Relaxed structures from a DFT study of C on Si's site near the interface of Al2O3 on 4H-SiC(0001)

They can include metastable forms and reference structures, such as a clean host or a free molecule. Learned potentials proposed many of the starting structures, and made any amorphous part.

A periodic cell (Al50C76H4O81Si74, charge -1, net moment 1 μB), relaxed in r2SCAN:
285
Lattice="11.0974 0 0 -0.4268 11.0892 0 0.2194 0.2714 24.2736" pbc="T T T"
C 8.184 0.77 0.12
C 10.329 3.051 0.217
C 7.323 3.715 0.207
C 4.346 4.573 0.176
C 6.27 6.551 0.232
C 0.537 8.141 0.224
C 5.668 9.635 0.205
C 0.064 0.057 0.288
C 5.186 1.534 0.317
C 8.698 8.845 0.262
C 2.604 10.468 0.274
C 2.255 2.359 0.383
C 1.267 5.189 0.388
C 9.412 5.956 0.429
C 4.717 6.117 0.371
C 3.732 7.069 0.62
Si 3.954 9.012 0.593
Si 6.493 0.244 0.819
Si 8.61 2.486 0.785
Si 5.616 3.298 0.846
Si 6.843 8.346 0.79
Si 0.481 1.824 0.878
Si 7.653 5.423 0.903
Si 1.832 6.901 0.894
Si 0.909 9.87 0.873
Si 8.996 10.642 0.851
Si 3.512 1.05 0.965
Si 2.677 4.085 1.009
Si 9.955 7.652 0.993
Si 10.679 4.712 1.055
C 6.47 0.282 2.735
C 8.601 2.498 2.726
C 6.904 8.404 2.719
C 3.88 9.172 2.701
C 3.475 1.049 2.816
C 0.496 1.785 2.775
C 5.608 3.259 2.759
C 7.725 5.446 2.796
C 1.754 6.936 2.802
C 9.885 7.679 2.847
C 0.918 9.904 2.77
C 9.023 10.64 2.754
C 2.628 4.02 2.858
C 10.714 4.719 2.887
C 4.747 6.21 3.029
Si 1.764 0.536 3.406
Si 9.87 1.278 3.386
Si 6.889 2.005 3.367
Si 3.918 2.772 3.435
Si 8.993 4.212 3.431
Si 6.03 4.968 3.435
Si 8.154 7.18 3.409
Si 5.166 7.962 3.365
Si 2.215 8.674 3.389
Si 10.306 9.418 3.411
Si 7.312 10.134 3.368
Si 4.33 10.86 3.368
Si 0.916 3.493 3.455
Si 3.039 5.742 3.475
Si 0.065 6.458 3.466
C 1.762 0.537 5.304
C 9.872 1.281 5.295
C 6.885 2.011 5.283
C 3.905 2.762 5.326
C 0.915 3.49 5.338
C 9.01 4.225 5.324
C 6.037 4.965 5.337
C 0.056 6.452 5.347
C 8.158 7.19 5.31
C 5.18 7.953 5.303
C 2.192 8.668 5.306
C 10.302 9.419 5.306
C 7.314 10.142 5.28
C 4.324 10.887 5.286
C 3.028 5.718 5.364
Si 6.456 0.282 5.904
Si 3.475 1.027 5.918
Si 0.483 1.763 5.933
Si 8.582 2.502 5.928
Si 5.618 3.246 5.937
Si 10.723 4.723 5.948
Si 7.737 5.466 5.942
Si 4.755 6.219 5.928
Si 9.866 7.692 5.931
Si 6.879 8.427 5.928
Si 3.899 9.168 5.928
Si 0.915 9.898 5.927
Si 9.014 10.644 5.915
Si 2.62 3.99 5.955
Si 1.761 6.952 5.96
C 6.448 0.282 7.802
C 3.469 1.03 7.812
C 0.485 1.764 7.824
C 8.578 2.506 7.823
C 5.615 3.253 7.826
C 2.62 3.985 7.841
C 10.723 4.723 7.835
C 7.745 5.476 7.826
C 4.755 6.214 7.831
C 1.761 6.943 7.847
C 9.869 7.697 7.815
C 6.879 8.425 7.824
C 3.891 9.167 7.832
C 0.913 9.895 7.821
C 9.011 10.647 7.808
Si 8.143 0.776 8.44
Si 5.18 1.524 8.432
Si 10.289 2.989 8.443
Si 8.582 8.921 8.448
Si 10.726 11.121 8.438
Si 2.197 2.26 8.453
Si 7.318 3.765 8.463
Si 4.333 4.486 8.45
Si 1.335 5.213 8.466
Si 9.447 5.977 8.455
Si 6.465 6.698 8.469
Si 3.471 7.441 8.466
Si 0.477 8.17 8.46
Si 5.6 9.65 8.467
Si 2.614 10.402 8.458
C 8.12 0.772 10.342
C 5.178 1.54 10.308
C 10.274 2.978 10.33
C 4.331 4.479 10.349
C 9.463 5.993 10.329
C 8.577 8.929 10.33
C 10.728 11.109 10.326
C 2.2 2.269 10.367
C 7.326 3.787 10.383
C 1.332 5.197 10.373
C 6.471 6.692 10.361
C 3.459 7.435 10.37
C 0.485 8.158 10.358
C 5.587 9.645 10.381
C 2.611 10.416 10.369
Si 0.477 1.752 10.913
Si 8.556 2.492 10.905
Si 5.624 3.258 10.929
Si 8.998 10.648 10.916
Si 6.406 0.286 10.99
Si 3.489 1.057 10.967
Si 2.625 3.994 10.953
Si 10.696 4.72 10.953
Si 7.793 5.529 11.045
Si 4.766 6.21 10.962
Si 1.753 6.912 10.973
Si 9.862 7.715 10.972
Si 6.878 8.414 11.011
Si 3.878 9.158 10.972
Si 0.907 9.877 10.96
H 0.504 1.704 12.389
O 10.595 4.667 12.539
H 4.729 6.18 12.455
O 6.181 0.344 12.623
O 3.63 1.153 12.647
O 8.43 2.433 12.569
O 5.611 3.194 12.604
O 2.766 4.012 12.637
O 1.827 6.866 12.64
O 9.753 7.893 12.629
O 6.918 8.277 12.612
O 3.747 9.254 12.629
O 0.882 9.685 12.61
O 9.073 10.735 12.554
O 8.023 5.682 12.682
Al 4.246 10.835 13.487
Al 4.012 2.915 13.563
Al 8.126 7.427 13.57
Al 9.344 4.137 13.66
Al 2.006 8.495 13.682
Al 10.169 9.446 13.696
Al 9.559 1.062 13.753
Al 6.903 2.365 13.76
Al 2.542 5.439 13.923
O 10.315 2.641 14.14
O 10.478 11.138 14.417
O 7.957 1.035 14.614
O 5.127 1.954 14.639
O 7.731 3.777 14.599
O 8.709 8.91 14.625
O 2.71 10.159 14.614
O 3.934 4.421 14.718
O 2.863 7.103 14.73
O 0.471 8.773 14.79
O 2.026 1.7 14.887
Al 1.09 11.072 14.882
O 1.258 4.573 14.963
Al 0.696 2.824 15.058
O 9.752 5.255 15.052
O 5.148 10.468 15.142
O 7.611 6.829 15.239
Al 7.923 5.147 15.738
Al 6.677 11.193 15.79
Al 0.126 5.515 15.977
Al 3.818 9.627 16.072
Al 8.151 8.396 16.227
Al 4.719 1.399 16.252
Al 4.431 4.425 16.407
Al 2.834 7.182 16.486
O 10.948 2.411 16.635
O 0.971 6.906 16.641
Al 0.365 8.636 16.62
O 0.579 10.688 16.625
O 6.219 4.396 16.754
O 4.53 8.006 16.785
O 6.378 1.397 16.889
O 2.313 8.899 16.877
O 7.378 10.025 16.892
O 3.471 11.128 17.044
O 4.009 2.809 17.098
O 9.703 8.46 17.17
O 8.871 5.085 17.322
O 3.24 5.557 17.259
Al 0.212 0.959 17.56
O 0.32 4.728 17.632
Al 6.832 2.954 17.698
Al 10.014 3.588 17.749
O 7.292 7.457 17.701
Al 1.905 10.463 17.881
O 8.514 2.632 18.066
Al 5.626 7.791 18.165
O 1.824 1.131 18.368
Al 1.85 5.215 18.401
Al 8.648 6.505 18.367
O 9.635 11.238 18.535
Al 3.237 2.181 18.552
O 0.582 9.095 18.634
Al 7.127 10.301 18.684
O 5.521 9.501 18.814
Al 9.895 9.094 19.026
O 10.599 2.642 19.233
O 2.341 3.605 19.187
O 4.578 1.29 19.393
Al 9.118 1.469 19.399
O 6.165 3.468 19.353
O 5.334 6.448 19.443
O 9.831 7.246 19.44
O 2.694 10.057 19.391
O 7.353 0.805 19.518
O 8.161 9.266 19.614
Al 4.331 10.584 19.557
O 1.694 6.471 19.679
O 8.121 5.54 19.766
Al 6.468 5.122 19.93
Al 1.766 8.436 19.857
Al 0.977 2.878 20.105
Al 5.873 2.065 20.471
O 3.357 8.177 20.642
Al 9.424 6.296 20.945
O 10.173 9.728 20.909
O 1.481 1.426 21.043
Al 4.426 6.92 20.966
O 9.577 1.163 21.192
O 0.665 4.218 21.18
O 4.58 10.544 21.295
Al 1.501 5.835 21.438
Al 8.489 9.175 21.436
Al 11.123 0.278 21.486
O 1.359 9.143 21.534
O 4.402 2.637 21.569
O 3.416 5.548 21.614
O 11.034 6.869 21.732
O 7.179 2.322 21.786
O 6.423 5.116 21.762
O 8.27 7.378 21.76
O 5.727 7.841 21.76
Al 3.033 9.612 21.882
O 9.246 4.683 22.007
O 7.222 10.317 21.973
Al 2.957 1.562 22.116
Al 8.213 0.895 22.381
Al 7.65 3.939 22.514
Al 5.598 9.572 22.506
Al 3.987 4.145 22.62
Al 6.828 6.77 22.566
Al 0.04 8.515 22.573
Al 10.84 4.204 22.741
O 2.694 11.12 22.995
O 0.335 0.345 23.136
O 3.95 8.913 23.134
O 9.415 9.122 23.115
O 2.622 2.926 23.18
O 1.21 5.276 23.225
H 5.385 1.777 23.497
H 9.694 6.278 23.615

A periodic cell (Al50C76H4O81Si74, charge -1, net moment 1 μB), relaxed in r2SCAN:
285
Lattice="11.0974 0 0 -0.4268 11.0892 0 0.2194 0.2714 24.2736" pbc="T T T"
C 8.171 0.79 0.146
C 5.576 9.649 0.133
C 10.323 3.095 0.24
C 7.316 3.74 0.234
C 4.325 4.67 0.187
C 6.222 6.604 0.205
C 0.482 8.152 0.214
C 2.639 10.456 0.22
C 0.013 0.135 0.266
C 5.173 1.587 0.319
C 4.672 6.226 0.328
C 8.66 8.884 0.255
C 2.271 2.389 0.369
C 1.254 5.232 0.39
C 9.379 5.993 0.431
C 3.663 7.221 0.44
Si 6.473 0.294 0.788
Si 8.607 2.515 0.805
Si 6.819 8.373 0.758
Si 3.963 9.09 0.82
Si 0.875 9.902 0.761
Si 0.477 1.87 0.879
Si 5.603 3.358 0.853
Si 7.625 5.458 0.888
Si 1.793 6.958 0.851
Si 8.98 10.676 0.884
Si 3.509 1.072 0.966
Si 2.664 4.129 1
Si 9.922 7.684 0.986
Si 10.659 4.755 1.057
C 6.451 0.299 2.718
C 8.592 2.524 2.739
C 6.882 8.439 2.699
C 3.876 9.197 2.733
C 0.903 9.945 2.711
C 3.466 1.072 2.815
C 0.491 1.821 2.779
C 5.592 3.288 2.764
C 7.706 5.48 2.79
C 1.748 6.97 2.78
C 9.869 7.71 2.843
C 9.004 10.666 2.774
C 2.615 4.048 2.854
C 10.701 4.754 2.89
C 4.737 6.235 3.034
Si 1.749 0.564 3.396
Si 9.865 1.307 3.393
Si 6.878 2.03 3.363
Si 3.902 2.803 3.436
Si 8.981 4.245 3.431
Si 6.025 4.988 3.442
Si 8.142 7.211 3.402
Si 5.174 7.978 3.388
Si 2.173 8.702 3.378
Si 10.298 9.448 3.399
Si 7.299 10.162 3.372
Si 4.325 10.908 3.387
Si 0.903 3.526 3.457
Si 3.017 5.768 3.468
Si 0.052 6.489 3.458
C 1.753 0.558 5.297
C 9.865 1.306 5.298
C 6.873 2.03 5.28
C 3.894 2.784 5.326
C 0.905 3.515 5.34
C 8.998 4.251 5.324
C 6.025 4.989 5.339
C 0.049 6.479 5.341
C 8.146 7.216 5.305
C 5.171 7.973 5.308
C 2.18 8.696 5.293
C 10.298 9.444 5.299
C 7.301 10.164 5.281
C 4.315 10.908 5.289
C 3.02 5.744 5.359
Si 6.449 0.304 5.913
Si 3.462 1.05 5.923
Si 0.475 1.786 5.936
Si 8.573 2.525 5.929
Si 5.607 3.266 5.94
Si 10.713 4.748 5.949
Si 7.728 5.491 5.946
Si 4.744 6.237 5.938
Si 9.859 7.717 5.929
Si 6.873 8.451 5.935
Si 3.886 9.191 5.931
Si 0.905 9.924 5.929
Si 9.008 10.667 5.917
Si 2.61 4.012 5.958
Si 1.75 6.977 5.959
C 6.442 0.299 7.806
C 3.462 1.047 7.814
C 0.48 1.78 7.825
C 8.57 2.523 7.823
C 5.609 3.27 7.827
C 2.614 4.005 7.842
C 10.716 4.742 7.835
C 7.737 5.495 7.827
C 4.747 6.232 7.833
C 1.754 6.963 7.846
C 9.862 7.715 7.813
C 6.871 8.443 7.825
C 3.883 9.184 7.831
C 0.907 9.912 7.82
C 9.005 10.664 7.809
Si 8.138 0.792 8.448
Si 5.174 1.541 8.439
Si 10.283 3.006 8.445
Si 10.722 11.137 8.444
Si 2.191 2.277 8.458
Si 7.313 3.781 8.47
Si 4.327 4.502 8.456
Si 1.327 5.23 8.472
Si 9.441 5.994 8.46
Si 6.457 6.716 8.473
Si 3.463 7.458 8.471
Si 0.469 8.189 8.464
Si 8.576 8.938 8.454
Si 5.593 9.668 8.473
Si 2.606 10.419 8.465
C 8.118 0.781 10.349
C 5.175 1.55 10.313
C 10.272 2.988 10.328
C 9.457 6.005 10.333
C 8.573 8.94 10.334
C 10.727 11.119 10.333
C 2.198 2.28 10.369
C 7.324 3.798 10.386
C 4.329 4.491 10.352
C 1.326 5.207 10.378
C 6.463 6.708 10.359
C 3.454 7.449 10.371
C 0.479 8.172 10.359
C 5.584 9.657 10.383
C 2.608 10.427 10.374
Si 0.474 1.764 10.917
Si 8.557 2.503 10.915
Si 5.624 3.267 10.937
Si 8.998 10.656 10.927
Si 6.403 0.295 11
Si 3.487 1.066 10.975
Si 2.624 4.003 10.959
Si 10.687 4.728 10.962
Si 4.761 6.223 10.966
Si 1.746 6.925 10.977
Si 9.857 7.725 10.982
Si 6.874 8.425 11.021
Si 3.876 9.17 10.981
Si 0.907 9.886 10.979
Si 7.783 5.545 11.051
H 0.506 1.715 12.392
O 10.571 4.655 12.545
H 4.728 6.195 12.457
O 6.178 0.345 12.635
O 8.444 2.433 12.574
O 5.617 3.184 12.608
O 2.777 4.002 12.637
O 1.817 6.874 12.634
O 9.751 7.891 12.635
O 6.914 8.294 12.62
O 3.758 9.265 12.637
O 0.904 9.688 12.625
O 9.081 10.725 12.563
O 3.631 1.153 12.656
O 7.985 5.713 12.678
Al 4.238 10.841 13.513
Al 4.033 2.89 13.573
Al 8.099 7.407 13.59
Al 9.372 4.077 13.697
Al 2.022 8.455 13.698
Al 10.15 9.408 13.73
Al 9.577 1.024 13.78
Al 6.907 2.342 13.767
Al 2.553 5.385 13.952
O 10.343 2.593 14.157
O 10.464 11.083 14.466
O 7.969 1.014 14.61
O 7.748 3.748 14.593
O 5.142 1.941 14.661
O 3.94 4.36 14.726
O 2.852 7.04 14.728
O 8.699 8.859 14.653
O 2.742 10.113 14.663
O 0.496 8.765 14.799
O 2.029 1.602 14.916
Al 1.086 10.974 14.918
O 1.269 4.504 14.958
Al 0.723 2.749 15.089
O 9.764 5.202 15.081
O 5.119 10.557 15.211
O 7.615 6.779 15.253
Al 7.921 5.102 15.756
Al 6.725 11.176 15.808
Al 0.151 5.467 15.975
Al 3.854 9.566 16.119
Al 4.769 1.265 16.266
Al 8.132 8.332 16.278
Al 4.453 4.303 16.411
Al 2.915 7.119 16.498
O 1.007 6.857 16.623
O 4.609 7.969 16.618
Al 0.38 8.57 16.63
O 10.989 2.328 16.658
O 6.235 4.305 16.736
O 0.621 10.596 16.672
O 6.422 1.348 16.92
O 2.357 8.833 16.94
O 7.423 10.001 16.878
O 4.029 2.68 17.115
O 3.267 5.445 17.23
O 9.725 8.435 17.176
O 3.538 11.015 17.224
O 8.827 5.004 17.353
Al 0.255 0.881 17.579
O 0.336 4.652 17.59
Al 6.898 2.91 17.699
O 7.211 7.413 17.736
Al 10.044 3.522 17.77
Al 1.898 10.347 17.992
O 8.571 2.535 18.068
Al 5.422 7.722 18.245
O 1.856 1 18.434
Al 1.884 5.05 18.363
Al 8.524 6.403 18.418
O 9.674 11.163 18.521
Al 3.267 2.067 18.587
O 0.655 8.946 18.664
Al 7.145 10.279 18.653
O 5.546 9.529 18.766
Al 9.914 8.977 19.037
O 3.722 7.698 19.093
O 2.361 3.489 19.188
O 10.655 2.601 19.262
O 6.226 3.393 19.347
Al 9.204 1.388 19.413
O 9.753 7.169 19.426
O 4.6 1.216 19.519
Al 2.028 8.048 19.502
Al 4.332 10.521 19.517
O 7.373 0.779 19.556
O 1.614 6.265 19.619
O 5.547 6.355 19.598
O 8.152 9.247 19.594
O 2.641 9.991 19.659
O 8.177 5.381 19.843
Al 6.514 5.005 20.029
Al 1.008 2.845 20.192
Al 6.032 2.001 20.455
Al 4.2 7.007 20.726
O 10.164 9.531 20.887
Al 9.395 6.279 20.97
O 9.706 0.996 21.128
O 1.618 1.425 21.12
O 0.702 4.221 21.216
O 2.603 7.949 21.319
O 4.48 10.242 21.295
Al 8.475 9.141 21.384
O 3.441 5.51 21.52
Al 1.539 5.933 21.453
O 4.557 2.652 21.612
Al 2.716 9.754 21.599
Al -0.199 11.172 21.564
O 11.014 6.922 21.718
O 8.123 7.365 21.722
O 7.336 2.303 21.793
O 6.413 5.033 21.854
O 5.416 7.87 21.86
O 1.05 9.912 22.032
O 7.253 10.333 21.968
Al 3.114 1.62 22.126
O 9.28 4.709 22.078
Al 8.419 0.888 22.391
Al 5.69 9.612 22.424
Al 6.651 6.765 22.5
Al -0.02 8.55 22.541
Al 7.707 3.927 22.555
Al 4.083 4.214 22.571
Al 10.885 4.213 22.748
O 2.974 11.147 23
O 9.363 9.128 23.113
O 11.011 0.665 23.172
O 2.707 2.967 23.181
O 1.215 5.322 23.232
H 5.383 1.844 23.5
H 9.673 6.306 23.619

A periodic cell (Al50C76H4O81Si74, charge -2), relaxed in r2SCAN:
285
Lattice="11.0974 0 0 -0.4268 11.0892 0 0.2194 0.2714 24.2736" pbc="T T T"
C 8.218 0.762 0.14
C 10.34 3.027 0.184
C 7.313 3.693 0.222
C 5.62 9.607 0.188
C 2.641 10.179 0.219
C 5.183 1.476 0.273
C 2.279 2.253 0.297
C 4.332 4.568 0.269
C 6.285 6.555 0.314
C 0.494 8.07 0.277
C 8.708 8.813 0.258
C -0.302 11.079 0.255
C 1.293 5.145 0.396
C 9.414 5.915 0.437
C 3.61 7.263 0.373
Si 6.51 0.238 0.796
Si 3.495 0.863 0.822
Si 0.501 1.773 0.814
Si 8.621 2.477 0.782
Si 5.598 3.246 0.83
C 4.742 6.134 0.8
Si 6.862 8.326 0.786
Si 9.036 10.613 0.82
Si 7.662 5.393 0.912
Si 1.787 6.885 0.909
Si 3.971 9.078 0.905
Si 0.956 9.787 0.882
Si 2.675 3.985 0.985
Si 10.694 4.668 1.044
Si 9.936 7.608 1.019
C 4.746 6.153 2.546
C 6.486 0.243 2.721
C 3.481 0.959 2.737
C 0.508 1.734 2.738
C 8.616 2.467 2.724
C 5.61 3.194 2.74
C 6.926 8.378 2.712
C 9.045 10.599 2.736
C 2.623 3.943 2.834
C 7.736 5.406 2.797
C 1.768 6.888 2.802
C 3.928 9.112 2.789
C 0.922 9.841 2.785
C 10.722 4.673 2.88
C 9.892 7.631 2.864
Si 6.011 4.93 3.338
Si 5.203 7.864 3.32
Si 1.776 0.482 3.376
Si 9.888 1.239 3.365
Si 6.905 1.968 3.352
Si 3.915 2.688 3.381
Si 0.919 3.437 3.436
Si 9.002 4.173 3.429
Si 3.075 5.681 3.371
Si 8.166 7.138 3.405
Si 2.212 8.622 3.407
Si 10.316 9.374 3.413
Si 7.332 10.104 3.357
Si 4.352 10.837 3.377
Si 0.075 6.405 3.465
C 1.771 0.496 5.285
C 9.882 1.242 5.28
C 6.895 1.974 5.268
C 3.909 2.703 5.285
C 0.919 3.448 5.322
C 9.015 4.189 5.319
C 6.018 4.941 5.259
C 3.07 5.678 5.284
C 0.07 6.409 5.342
C 8.169 7.151 5.3
C 5.192 7.87 5.252
C 2.201 8.625 5.304
C 10.307 9.378 5.306
C 7.321 10.104 5.269
C 4.337 10.846 5.281
Si 6.468 0.248 5.897
Si 3.479 0.984 5.907
Si 0.492 1.723 5.922
Si 8.591 2.464 5.918
Si 5.616 3.211 5.893
Si 2.635 3.947 5.91
Si 10.729 4.681 5.942
Si 7.731 5.428 5.911
Si 4.764 6.168 5.915
Si 1.783 6.902 5.931
Si 9.877 7.652 5.926
Si 6.888 8.381 5.905
Si 3.914 9.116 5.901
Si 0.921 9.861 5.92
Si 9.022 10.607 5.91
C 6.456 0.25 7.789
C 3.475 0.996 7.797
C 0.49 1.729 7.815
C 8.583 2.472 7.813
C 5.62 3.224 7.791
C 2.628 3.955 7.807
C 10.727 4.687 7.829
C 7.742 5.439 7.801
C 4.76 6.176 7.81
C 1.774 6.901 7.822
C 9.874 7.66 7.806
C 6.882 8.389 7.801
C 3.904 9.126 7.806
C 0.919 9.858 7.811
C 9.017 10.614 7.8
Si 8.149 0.744 8.436
Si 5.187 1.496 8.415
Si 2.203 2.23 8.439
Si 10.292 2.955 8.442
Si 4.336 4.449 8.433
Si 9.447 5.942 8.445
Si 0.485 8.13 8.449
Si 8.587 8.889 8.44
Si 2.623 10.367 8.444
Si 10.732 11.087 8.434
Si 7.319 3.731 8.452
Si 1.342 5.177 8.455
Si 6.469 6.664 8.454
Si 3.477 7.405 8.451
Si 5.607 9.617 8.451
C 8.122 0.746 10.331
C 5.183 1.516 10.289
C 10.274 2.951 10.33
C 4.332 4.45 10.331
C 9.46 5.968 10.32
C 6.473 6.665 10.345
C 0.487 8.123 10.348
C 8.578 8.904 10.322
C 10.731 11.08 10.322
C 2.205 2.246 10.353
C 7.324 3.761 10.374
C 1.335 5.17 10.363
C 3.463 7.406 10.352
C 5.592 9.616 10.355
C 2.617 10.386 10.351
Si 0.483 1.726 10.907
Si 8.55 2.465 10.911
Si 5.622 3.23 10.932
Si 4.768 6.181 10.946
Si 8.997 10.626 10.921
Si 6.407 0.257 10.977
Si 3.497 1.032 10.958
Si 2.629 3.97 10.954
Si 10.695 4.697 10.95
Si 7.794 5.506 11.046
Si 1.759 6.886 10.976
Si 9.858 7.692 10.98
Si 6.877 8.388 11
Si 3.885 9.13 10.961
Si 0.912 9.844 10.953
H 0.516 1.687 12.381
H 4.736 6.152 12.437
O 10.587 4.673 12.535
O 6.174 0.299 12.599
O 3.638 1.132 12.629
O 8.407 2.402 12.568
O 5.594 3.179 12.601
O 2.766 4.008 12.634
O 1.839 6.85 12.64
O 9.734 7.89 12.634
O 6.906 8.255 12.598
O 3.771 9.225 12.607
O 0.883 9.65 12.592
O 9.055 10.729 12.554
O 8.024 5.676 12.679
Al 4.256 10.795 13.48
Al 3.968 2.893 13.591
Al 8.106 7.445 13.601
Al 9.341 4.182 13.687
Al 1.978 8.503 13.711
Al 10.16 9.445 13.728
Al 9.544 1.075 13.754
Al 6.896 2.394 13.793
Al 2.558 5.467 13.94
O 10.304 2.662 14.127
O 10.513 11.164 14.366
O 2.695 10.187 14.548
O 7.945 1.046 14.634
O 5.135 1.978 14.647
O 7.729 3.811 14.599
O 8.673 8.935 14.645
O 3.932 4.437 14.732
O 2.879 7.132 14.736
O 2.052 1.805 14.793
O 0.429 8.731 14.789
Al 1.128 11.168 14.855
Al 0.692 2.895 15.034
O 1.254 4.636 14.958
O 9.761 5.266 15.089
O 5.173 10.438 15.109
O 7.594 6.844 15.264
Al 7.885 5.16 15.789
Al 6.652 11.219 15.831
Al 0.139 5.574 16.009
Al 3.834 9.681 16.078
Al 4.72 1.497 16.282
Al 8.101 8.44 16.28
Al 4.441 4.482 16.431
Al 2.857 7.257 16.502
O 10.991 2.495 16.619
Al 0.37 8.672 16.648
O 0.589 10.775 16.576
O 1.004 6.946 16.682
O 6.234 4.426 16.772
O 2.286 8.971 16.766
O 6.365 1.44 16.91
O 4.51 8.091 16.889
O 3.422 11.222 16.905
O 7.312 10.056 16.964
O 4.021 2.882 17.145
O 9.681 8.527 17.169
O 3.267 5.627 17.269
O 8.86 5.163 17.352
Al 0.251 1.034 17.544
Al 10.009 3.673 17.73
O 0.336 4.809 17.669
Al 6.821 2.978 17.787
O 7.207 7.511 17.761
Al 1.947 10.551 17.793
O 8.531 2.683 17.987
O 1.852 1.196 18.337
Al 1.879 5.338 18.428
Al 8.531 6.53 18.428
Al 5.553 7.903 18.353
O 10.136 0.232 18.535
Al 3.259 2.236 18.614
O 0.572 9.094 18.615
Al 7.017 10.349 18.789
Al 9.906 9.137 19
O 5.452 9.567 19.047
O 10.564 2.767 19.21
O 2.343 3.701 19.189
O 2.717 9.972 19.198
Al 9.161 1.535 19.36
O 6.144 3.456 19.416
O 7.444 0.909 19.494
O 4.443 1.265 19.528
O 9.76 7.256 19.46
O 8.191 9.358 19.643
O 1.832 6.644 19.735
O 5.256 6.606 19.684
O 7.987 5.564 19.808
Al 1.849 8.578 19.913
Al 6.311 5.151 20.024
Al 0.935 3.019 20.064
Al 4.082 10.478 20.165
Al 5.927 1.839 20.554
Al 9.354 6.263 20.942
O 3.6 8.688 20.883
O 10.281 9.778 20.891
O 1.399 1.601 20.99
O 0.644 4.344 21.143
O 9.68 1.269 21.192
O 5.317 11.114 21.349
Al 4.363 7.213 21.355
Al 8.635 9.172 21.42
Al 11.2 0.352 21.451
Al 1.511 5.922 21.466
O 4.495 2.791 21.554
O 3.4 5.645 21.664
O 1.387 8.776 21.682
O 2.896 11.018 21.676
Al 3.062 1.622 21.787
O 7.266 2.368 21.822
O 10.933 6.758 21.783
O 8.272 7.393 21.781
O 6.374 5.199 21.869
O 5.839 8.118 21.931
O 9.205 4.68 22.009
O 7.589 10.382 22.128
Al 8.355 1.019 22.381
Al 7.614 3.976 22.522
Al 5.94 9.868 22.453
Al 4.02 4.212 22.615
Al 6.833 6.858 22.63
Al 2.788 9.481 22.573
Al 10.825 4.258 22.702
Al 0.005 8.346 22.655
O 2.7 2.821 23.118
O 9.481 9.024 23.143
O 0.086 11.301 23.103
O 1.228 5.256 23.238
O 3.623 7.835 23.194
H 5.423 1.725 23.451
H 9.685 6.25 23.624
